We ran HSE06@PBE on Ga5AlP3As3 (Cm) and found that its computed electronic band gap is 1.87 eV.

We ran optB88-vdW on Co7Ge2Si2 (#156) ((10-10) biaxial strain, ε = +2%) and found that its magnetic moment per atom is 0.12 μ_B/atom.

We ran MACE-MPA-0 (machine-learned potential) on HfGeSi2O8 (#71) and found that its average volume per atom is 9.5 Å3/atom.

When CaMgGe (F-43m) is calculated with DFT-PBEsol, the electron effective mass m* is 0.33 m_0.

We ran DFT-PBE on PbSi5N8 (I-4) and found that its electron effective mass m* is 0.49 m_0.

When T-La2CuO4 (#139) (uniaxial strain ∥ [001]: -1%) is calculated with DFT-r2SCAN, the mean lateral strain ε_lat is 0.301 %.

When ScB5N6 (#8) is calculated with rev-vdW-DF2, the crystal density is 3.052 g cm⁻³, the ⟨dNN⟩ is 1.510 Å, the a-axis lattice constant is 4.505 Å, the b is 7.538 Å, the c-axis length is 5.914 Å and the β (conventional cell) is 97.42 deg.

We ran DFT-r2SCAN on vanadium aluminum oxide (V2AlO4) (#74) and found that its magnetic moment per atom is 0.71 μ_B/atom.

When a two-dimensional (2D) nanosheet of Sn3Ge5S3Se5 is calculated with DFT-PBE, the computed electronic band gap is 0.83 eV.

When K2Te (Fm-3m) is calculated with r2SCAN+D3(BJ) (remark: doubtful), the directionally averaged hole effective mass (harmonic mean) is 7.477 m_0.

We ran WC on ordered AlP0.5Sb0.5 (#123) and found that its formation energy from the elements is -0.03 eV atom⁻¹.

We ran DFT-r2SCAN on MgZn2O3 (P3m1) (P3m1 order with 17% unlike pairs) (remark: doubtful: it includes the strain energy of another functional's geometry) and found that its relative energy vs. P63mc ordering is 1.432 meV/atom.

We ran DFT-PBE on TiGeSi (#15) (uniaxial strain ∥ [001]: +1%) and found that its maximum first-shell bond length around titanium is 2.865 Å and its mean lateral strain ε_lat is -0.211 %.

We ran PBE+rVV10L on PbSe2O5 (#14) and found that its computed direct band gap is 3.067 eV.

When CuAu-I ordered In0.5Ga0.5As (#115) (uniaxial strain ∥ [110]: -1.5%) is calculated with PBE+D3(BJ), the lowest zone-center optical phonon frequency (negative if imaginary) is 55.57 cm⁻¹.

When B2NP (#156) is calculated with DFT (LDA), the second-order elastic constant C13 is 57.72 GPa, the second-order elastic constant C33 is 684.1 GPa and the second-order elastic constant C44 is 177.4 GPa.

We ran DFT-PBEsol on indium telluride (In2Te5) (#87) (uniaxial strain ∥ [001]: +1.5%) and found that its mean lateral strain ε_lat is -0.249 %.

We ran DFT-r2SCAN on Zn6S5Se (#156) and found that its average volume per atom is 20.1 Å3/atom.

When AgZn2InSe4 (Pm) (-2.4% biaxial strain in the (001) plane) is calculated with DFT (LDA), the elastic strain energy is 8.425 meV/atom and the direction-averaged in-plane stress σip (positive for tension) is -2.250 GPa.

When ordered HgSe0.5Te0.5 (#156) is calculated with Stillinger-Weber (force field), the average volume per atom is 30.8 Å3/atom.

We ran vdW-DF-cx on tantalum molybdenum carbide (TaMo3C4) (#65) (in the TaNb3C4 lattice) and found that its density of states within about 0.2 eV of the Fermi energy is 0.605 states/eV per atom.

When TiSiO4 (#3) is calculated with DFT-PBE, the shortest bond length from Ti to its first coordination sphere is 1.808 Å and the maximum first-shell bond length around titanium is 1.826 Å.

When FePC (#166) is calculated with rev-vdW-DF2, the density of states within about 0.2 eV of the Fermi energy is 0.488 states/eV per atom, the spin polarisation in the vicinity of the Fermi level is 28.53 % and the maximum spin magnetic moment on a single atom is 1.093 μB.

When Pb2ZrTiO6 (Imm2) is calculated with PET-MAD-S 1.6+D3(BJ) (machine-learned potential), the average volume per atom is 13.4 Å3/atom.